| compound | space group | system | lab value | theory | remark | result |
|---|---|---|---|---|---|---|
| 10^20.3 cm⁻³ Al-doped 4H-SiC from growth at 2200 °C and anion share 1 | - | - | - | HSE06 defect energies in mass action | - | log10 of the free hole concentration p in cm⁻³ 19.38; log₁₀ of the solute saturation concentration in cm⁻³ 20.30; supersaturation in energy terms -0.000527 eV |
| elpasolite InKCs2F6 | Fm-3m, No. 225 | - | - | HSE06 hybrid DFT | - | calculated Eg^dir 8.03 eV |
| rhombohedral ReSbO6 | R-3, No. 148 | start: HSE06 | - | G₀W₀@HSE06 | - | smallest direct quasiparticle gap from G0W0 on top of HSE06 3.76 eV; Eg^dir − Eg (HSE06+G0W0) 0.39 eV |
| tetragonal Ni2ErGe2 (103) surface | I4/mmm, No. 139 | - | - | learned potential, on a structure that it relaxed and DFT didn't | - | MLIP adsorption energy E_ads of H at the MLIP-relaxed geometry -0.03 eV; MLIP adsorption energy E_ads of N at the MLIP-relaxed geometry -0.19 eV; ΔE_ads(H*) − ΔE_ads(N*) (MLFF energies, MLFF-optimised structures) 0.16 eV |
| hexagonal Rh5Y (10-10) surface | P6/mmm, No. 191 | - | - | r²SCAN+rVV10 | - | specific surface energy 2.22 J/m2 |
| trigonal Th2CTeSe | P3m1, No. 156 | - | - | r²SCAN+D4 | - | mass per unit volume 7.92 g/cm^3 |
| tetragonal Ta4ZrC5 | I4/m, No. 87 | interstitial H (H_i) | - | r2SCAN meta-GGA | - | binding energy for single-H insertion -1.79 eV; excess volume of the cell with one added H atom over the pristine cell 3.9 Å³; H-induced change in net cell magnetic moment (one atom added) 0.00 μ_B |
| Si: the Si(001) surface with 1 Cl and 2 Ge added, structure 68d152 | - | - | - | PBEsol | - | energy referenced to the starting point -1.07 eV |
| orthorhombic TcMoP | Pnma, No. 62 | - | - | r2SCAN meta-GGA | - | V/N 13.8 Å³ per atom |
| Au grown on −2%-strained Pd(100) at 285 K and a deposition rate of 0.01 ML/s | - | - | - | PBE hop and exchange barriers with kinetic Monte Carlo | - | fraction of atoms exchanged into the seed layer 0.0 % |
| rhombohedral Zr2YC2 | R3m, No. 160 | - | - | r2SCAN meta-GGA | - | V/N 17.2 Å³ per atom |
| Y3O4I | Cmcm | - | - | r2SCAN meta-GGA | - | total magnetic moment per atom 0.00 μB per atom |
| ReIr | Pmma | (100) surface | - | r2SCAN meta-GGA | - | specific surface energy 3.07 J/m2 |
| Li2PO2N | Cmc21 | - | - | r2SCAN meta-GGA | - | mass per unit volume 2.64 g/cm^3; E_compound − E_competing phases -7 meV/atom; atomization energy per atom 4.89 eV/atom |
| zinc-blende ZnO | - | - | ZnO (wurtzite, P63mc): formation enthalpy = -83.17 kcal/mol | HSE06 hybrid DFT | - | E_f -1.53 eV/atom |
| SmF3 | Pnma | - | - | r2SCAN meta-GGA | - | weighted surface energy γ̄ (Wulff shape) 0.75 J/m2; Wulff area ratio A_{hkl}/A_total for the dominant form 39 %; equilibrium morphology flatness 1.05; degree of elongation of the equilibrium particle shape 1.04; Wulff shape sphericity Ψ 0.90; energy of formation of a 5 nm nanocrystal -4.411 eV/atom |
| trigonal ThCe2O6 | P-3m1, No. 164 | - | - | r2SCAN meta-GGA | - | E_f -3.87 eV/atom |
| fourfold vacancy in ZrO2 at Δμ(O) = −1.7 eV | - | - | - | HSE06 hybrid DFT | Fermi level 2 eV below the conduction edge | formation energy 4.27 eV |
| rhombohedral gallium(II) sulfide (GaS) | R-3m, No. 166 | (0001) surface plane | GaS (P63/mmc): ionisation energy = 6.5 eV | r²SCAN+rVV10 | - | electron affinity χ from a semilocal functional 3.83 eV; ionization energy (IE) calculated with a semilocal XC functional 5.61 eV |
| K2ZnGe2O6 | C2221 | - | - | r²SCAN+U, scaled to measurement | - | Eem(Mn²⁺) from r²SCAN+U 2.27 eV |
| trigonal Ga2Ni2Si | P3m1, No. 156 | - | - | r2SCAN meta-GGA | - | E_f -0.38 eV/atom |
| monoclinic Ni2Tb2Nd | C2/m, No. 12 | - | - | r2SCAN meta-GGA | - | mass per unit volume 8.28 g/cm^3; E_compound − E_competing phases 41 meV/atom; density of states at the Fermi level 0.77 per eV per atom |
| trigonal Sc2HCl | P3m1, No. 156 | face: (0 0 1) | - | r2SCAN meta-GGA | - | {0001} Wulff area fraction 28 % |
| orthorhombic RaSeS | Fmmm, No. 69 | - | - | r²SCAN+rVV10 | - | V/N 31.5 Å³ per atom |
| cubic Ga8Ir4Li3 | Pm-3m, No. 221 | - | - | r2SCAN meta-GGA | - | E_f -0.52 eV/atom |
| Heusler AlAu2Sc (110) surface | - | - | - | r²SCAN+rVV10 | - | specific surface energy 1.42 J/m2 |
| tetragonal Ag5CuPd2 | I4mm, No. 107 | - | - | r2SCAN meta-GGA | - | E_f -0.04 eV/atom |
| Y3PdAg2In3 | P-62m | (11-21) surface | - | learned potential, on a structure that it relaxed and DFT didn't | - | machine-learning force field (MLFF) adsorption energy ΔE_ads of H at a geometry relaxed only with the MLFF -0.66 eV; machine-learning force field (MLFF) adsorption energy ΔE_ads of N at a geometry relaxed only with the MLFF -1.11 eV; E_ads(H) − E_ads(N) from an MLIP (MLIP-relaxed structure, no DFT relaxation) 0.45 eV |
| CaV2O6 | C2/m | - | - | HSE06 hybrid DFT | - | calculated energy band gap 4.44 eV |
| tetragonal YTmBC2 | I4mm, No. 107 | - | - | r2SCAN meta-GGA | - | mass per unit volume 6.92 g/cm^3; E_compound − E_competing phases 9 meV/atom; density of states at the Fermi level 0.42 per eV per atom |
| tetragonal Cu6VSb | P4/mmm, No. 123 | - | - | the learned potential PET-OMATPES, at its own relaxed structure and not DFT's | - | MLIP-relaxed volume 13.00 Å³ per atom; formation energy from a machine learning potential at its own optimized geometries 0.029 eV/atom; ML-potential decomposition energy (negative if stable, all structures relaxed with the same potential) 82 meV/atom |
| trigonal Ti2Al3KO9 | P-3, No. 147 | - | - | r2SCAN meta-GGA | - | total magnetic moment per atom 0.00 μB per atom |